{"compound": "wurtzite gallium nitride", "space_group": "P63mc", "system": "v_N center, charge +2, spin 1/2, about C3v symmetry", "method": "HSE06", "remark": "this charge is never the stable one", "net spin on all the Ga atoms [electrons]": 0.66, "net spin on all the N atoms [electrons]": 0.34}
{"compound": "atomic S adsorbed on bare C54-TiSi2(001)", "system": "coverage 0.64 per nm²", "method": "optB88-vdW", "remark": "the thin slab distorts; the surface is metastable, as it has a lower form", "shortest bond from adsorbate S to surface Si [Å]": 2.25}
{"compound": "Ta(NH)Br5* → Ta(NH)Br4* + Br* on the N-terminated ε-TaN(10-11) surface", "method": "rev-vdW-DF2", "remark": "this method missed its lab check", "activation barrier from the adsorbed reactant [eV]": 0.02}
{"compound": "InGaZnO4 in a low-density amorphous state at 4.75 g/cm³", "system": "O atom (bonded to 2 In and 1 Zn; 3.81 Å from the defect) at an O vacancy holding one H (charge -1; as H on metal; the missing O was bonded to 2 In and 1 Zn; nearest metals Zn at 1.8 Å, In at 2.3 Å, In at 2.3 Å, Ga at 3.2 Å and Ga at 3.7 Å)", "method": "r2SCAN", "remark": "not checked against measurements; a learned potential made the glass; metals trap two of the electrons, and in HSE06 such forms are almost never as stable as charge +1; without the cell's charged background, about 0.2 eV higher per unit of positive charge; with the core hole its sign may differ", "initial-state O 1s binding-energy shift (relative to its element's mean in the defect-free film) [eV]": -0.93, "initial-state O 1s binding-energy shift (relative to the same atom without the defect) [eV]": -0.23}